Ga0.25Al0.75As/In0.5Ga0.5As0.0625P0.9375 heterojunction on GaAs(110) by HSE06 + spin-orbit coupling → conduction band step from Ga0.25Al0.75As to In0.5Ga0.5As0.0625P0.9375 -0.099 eV, valence band step from In0.5Ga0.5As0.0625P0.9375 to Ga0.25Al0.75As 0.007 eV, calculated band gap of Ga0.25Al0.75As 1.954 eV, calculated band gap of In0.5Ga0.5As0.0625P0.9375 1.862 eV
film of cubic MgAl2O4(100) on fcc Ag(100) by r2SCAN+rVV10 (remark: this method missed its lab check) → static dielectric constant ε⊥ of the film perpendicular to its plane 7.97
rocksaline MgMoN2(10-10) covered by hexagonal NaO(0001) by r2SCAN+rVV10 with HSE06 band edges → valence band step from MgMoN2 to NaO -0.80 eV, conduction band step from MgMoN2 to NaO 1.90 eV
AlGaN2(0001) contacted by CoSi2 by r²SCAN → interfacial energy 1.51 J/m2